hexagonal WC (P-6m2) by DFT (PBEsol) -> unit-cell parameter a 2.901 Å, c-axis lattice parameter 2.831 Å; vs measured: a = 2.906, c = 2.837 Å (simple hexagonal, 298 K)
Pt3SSe5, 2D form by DFT-LDA (remark: doubtful) -> E_vac − E_VBM 5.9 eV
FeOCl-type hafnium chloronitride by PBE0@PBE -> calculated largest gap near EF 4.032 eV, calculated gap between the highest occupied and lowest unoccupied levels 4.032 eV; vs measured: HfNCl (β, R-3m): band gap 3.5 eV (indirect, approximate)
ordered Hf0.5Ti0.5O2 (Pmn21, #31), (100) facet, 7.8 Å thin film by DFT (PBE) -> electron affinity 3.4 eV
Hf2TiCN2 (P3m1, #156), (11-20) facet, 4.7 Å thin film by r2SCAN meta-GGA -> WF 3.3 eV
HfTi2N3 (P2/m) by MACE-MPA-0 (machine-learned potential) -> bulk modulus K 256 GPa
BaSi2 (barium silicide) (P6/mmm, #191), (11-20) facet, 4.1 Å thin film by DFT (PBEsol) -> WF 3.3 eV
Ni3Zn2O8 (nickel zinc oxide) (P63mc, #186), neutral zinc interstitial (Zn_i), simulation box of 26 atoms by DFT (PBE) -> net spin magnetization integrated over the cell 1.964 μ_B, maximum local spin moment 0.411 μ_B
InAlSe3 (indium aluminum selenide) (R32, #155) by DFT (PBEsol) -> E_f -0.6 eV per atom
B2 NiMn, (110) facet, 10.1 Å thin film by revPBE -> net magnetic moment μ 2.2 μB/atom
Mg3B2O6 (Pnnm, #58) by DFT (PBEsol) -> calculated energy band gap 5.3 eV
BiSb3Se2Te4 (Cm, #8), 2D form, 1 ML by PBE+D3(BJ) (remark: doubtful) -> directionally averaged hole effective mass (harmonic mean) 0.232 m₀
ZnO (zinc monoxide), (110)-cut slab, ~9 Å thick, outermost Zn replaced by Ni by DFT-LDA -> electronic DOS in a window of about ±0.2 eV centered on the Fermi energy 0.405 states/eV per atom, near-EF spin polarization -93.14 %, maximum local spin moment 1.441 μ_B
wurtzite AlN (P63mc), neutral H interstitial, 48-atom cell by HSE06@PBE -> calculated largest gap near EF 3.873 eV, calculated gap between the highest occupied and lowest unoccupied levels 1.190 eV, net spin magnetization integrated over the cell 1 μ_B, maximum local spin moment 0.133 μ_B; vs measured: undoped AlN (adamantine, P63mc): band gap 6.2 eV (300 K)
YSc2N3 (yttrium scandium nitride) (Pmmm, #47), neutral nitrogen vacancy defect (Vac_N) (site 1 of 4), simulation box of 24 atoms by DFT (PBEsol) -> average outward relaxation of the first-neighbor shell around the defect 0.080 Å, maximum change in position of a host atom 0.127 Å
rutile HfO2 (P42/mnm) by HSE06 hybrid DFT -> calculated lowest direct band-gap energy E_dir 5.635 eV; vs measured: HfO2 (phase not stated): smallest direct gap 5.9 eV